Simulation summary

crystal, symmetry, case, method, remark, result
T-phase (P4mm) BaTiO3 (001) layer between two grounded Pt (001) contacts, -, "17 cation planes thick, ending in BaO, fcc Pt strained to fit the film, abrupt single-domain model, with Pb in place of all the outermost cations at its top interface, at the top electrode", LDA on r2SCAN+rVV10 geometries, the same calculation in r2SCAN+rVV10 missed its lab check; includes any change in the interface's bonding, change in electron barrier height on polarisation reversal (pointing away from the electrode minus towards it) 0.27 eV
HfZrO4, Pc, "W on Hf's site next to a vacancy of O, polar orthorhombic phase, Hf and Zr in alternate (001) planes, charge +1, spin 1/2, on the O site with 2 Hf and 2 Zr at a mean 2.19 Å, about C1 symmetry, nucleus: O with 1 W at 2.03 Å, 1 Zr at 2.11 Å and 1 Hf at 2.12 Å, 2.03 Å from the atom with the most spin", r2SCAN on HSE06 geometries, -, ¹⁷O quadrupolar coupling constant CQ -2.61 MHz; Voronoi atomic spin population ρ 0.016 electrons
β-gallia, -, "H_i-In_Ga pair, charge +1, on the Ga site with 6 O at 1.94 to 2.07 Å, atom: Ga with 4 O at 1.81 to 1.93 Å, 2.3 Å from the defect", DFT-r2SCAN, -, Ga Bader charge q (ground state) 1.91 e; change in Ga Bader charge relative to the perfect crystal 0.00 e
HfN, Fm-3m, Ga on N's site, optB86b-vdW on r2SCAN geometries, not checked against measurements, dissolution energy of Ga with bulk Ga and N2 as reference states 6.88 eV
a-InGaZnO4 model prepared by cooling at 3 K/ps, -, "Ga atom (bonded to 4 O; 3.71 Å from the defect) at an O vacancy with one H 2.1 Å away (charge -1; as H on metal; the missing O was bonded to 2 In, 1 Ga and 1 Zn; the metals nearest to the vacant site are In at 1.3 Å, In at 2.1 Å, Ga at 2.3 Å, Zn at 2.7 Å and Ga at 3.4 Å)", DFT-r2SCAN, "not checked against measurements; a learned potential made the glass; metals trap two of the electrons, and in HSE06 such forms are almost never as stable as charge +1; without the cell's charged background, about 0.2 eV higher per unit of positive charge; with the core hole its sign may differ", initial-state ΔBE(Ga 1s) vs. the Ga mean in the defect-free film 0.11 eV; initial-state Ga 1s core-level shift (CLS) from the same atom's binding energy in the pristine structure 0.20 eV
single F atom on free-standing single-layer 1H-WSe2 with a monovacancy in the upper Se plane, -, "landing position, incidence from above", r2SCAN+rVV10, -, largest harmonic wavenumber from the guest-only partial Hessian (sheet frozen) 372 cm⁻¹; 2nd highest harmonic normal-mode frequency of the guest with all host atoms fixed 314 cm⁻¹; 3rd highest harmonic wavenumber of the guest with the sheet frozen 247 cm⁻¹
polar orthorhombic (Pca21) ZrO2 with Eu on 6.25% of the cation sites and compensating vacancies on 1.56% of the O sites, -, "stress-free, one quasi-random Zr30Eu2O63 cell, uniform polarization reversal with oxygen crossing the cation planes, through Pbcm", HSE06 on r2SCAN+rVV10 geometries, 4f levels left out, calculated band gap Eg (at the transition state) 4.64 eV
gaseous CF2BrI, -, name: bromodifluoroiodomethane, binary-encounter-Bethe (BEB) theory on G0W0 levels//ωB97X-D3(BJ), this method missed its lab check, maximum total ionisation cross section by electron impact 12.6 Å²
metallic rhodium (Rh), Fm-3m, "cleavage along a (111) plane doped with V at Rh sites, V areal density 4.0 nm⁻², i.e. 1 per 4 in-plane primitive cells, uncharged cell, interlayer spacing 2.19 Å at the cut", r2SCAN+rVV10 on r2SCAN geometries, not checked against measurements; r2SCAN probably overstates the clean faces' magnetism, Griffith work of fracture after relaxation (both fracture surfaces together) 5.57 J m-2
CuAu-ordered GaAlAs2, P-4m2, "Re on Ga's site, an ordered alloy, in the growth that favours it most, with chemical potentials relative to the elements of 0 eV for Re and -0.75 eV for Ga", r2SCAN with HSE06 band edges, the defect may not keep this charge in a larger cell; not checked against measurements, E_form at the VBM (q = -2) 6.68 eV; E_form at the VBM (q = -3) 8.91 eV
aqueous-phase [Fe(NO3)(OH)(H2O)4], -, "octahedral, quintet, ligand bound by 1 O; ligand, in any protonation state: nitrate", B3LYP-D4/C-PCM with no outer waters, -, largest harmonic vibrational wave number ν̃ 3836 cm⁻¹
0/−1 couple of [TiF(OH)3(H2O)2] in water, -, -, LC-ωPBE-D3(BJ)/SMD//B3LYP-D4 with no outer waters and a literature proton hydration energy, the same calculation in ωB97M-V/SMD missed its lab check; the method's mean absolute error on like measurements is 0.44 V, standard half-cell reduction potential versus SHE -0.93 V
amorphous In-Zn mixed oxide with a molar In-to-Zn ratio of 5:1, -, "In atom (with a share of the trapped electrons; neighbours O at 2.07, 2.15, 2.26, 2.33 and 2.37 Å; nearest metal In at 2.89 Å; 4.11 Å from the defect) at interstitial H (charge -1; as a hydroxyl; nearest metals In at 2.5 Å, In at 2.5 Å, In at 2.6 Å, In at 2.9 Å and In at 2.9 Å)", HSE06 on r2SCAN geometries, "such values missed their lab check, which had only other elements; a learned potential made the glass; the structure isn't a minimum in HSE06; it may ionize in a larger cell; metals trap two of the electrons, and in HSE06 such forms are almost never as stable as charge +1; includes a lasting rearrangement of the glass", nuclear quadrupole interaction constant C_Q(¹¹⁵In) 231 MHz; electric field gradient asymmetry parameter 0.78
AlSb (F-43m) with Sn on 3.12% of the Al sites (5.4×10²⁰ cm⁻³), -, "periodic array of neutral dopants, at the undoped r2SCAN+rVV10 lattice, no spin-orbit coupling", DFT-r2SCAN, not checked against measurements; its carriers are neither clearly free nor bound; the conduction band edge is ill-defined, shift of the lowest split CBM level upon doping -0.231 eV; lowest-sublevel spectral weight of the split conduction band minimum (CBM) 25 %; shift of the second-lowest split CBM level upon doping 0.019 eV; fraction of conduction-band-edge spectral weight in the second lowest of the split levels 73 %
amorphous In-Ga mixed oxide with a molar In-to-Ga ratio of 1:5, -, "O atom (bonded to 3 Ga; 2.44 Å from the defect) at an O vacancy with one H 4.1 Å away (charge +1; as H on metal; the missing O was bonded to 3 Ga; the metals nearest to the vacant site are Ga at 2.2 Å, Ga at 2.6 Å, Ga at 2.9 Å, Ga at 3.1 Å and Ga at 3.1 Å)", DFT-r2SCAN, "not checked against measurements; a learned potential made the glass; without the cell's charged background, about 0.2 eV higher per unit of positive charge; with the core hole its sign may differ", initial-state ΔBE(O 1s) vs. the O mean in the defect-free film 1.08 eV; initial-state O 1s core-level shift (CLS) from the same atom's binding energy in the pristine structure 0.77 eV
amorphous Ga-Zn mixed oxide with a molar Ga-to-Zn ratio of 2:1, -, "O atom (bonded to 2 Ga and 1 Zn; 3.64 Å from the defect) at interstitial H (charge -1; as a hydroxyl; nearest metals Zn at 2.3 Å, Ga at 2.4 Å, Zn at 2.9 Å, Ga at 2.9 Å and Ga at 3.1 Å)", DFT-r2SCAN, "not checked against measurements; a learned potential made the glass; metals trap two of the electrons; includes a lasting rearrangement of the glass; without the cell's charged background, about 0.2 eV higher per unit of positive charge; with the core hole its sign may differ", initial-state ΔBE(O 1s) vs. the O mean in the defect-free film -0.03 eV; initial-state O 1s core-level shift (CLS) from the same atom's binding energy in the pristine structure -0.20 eV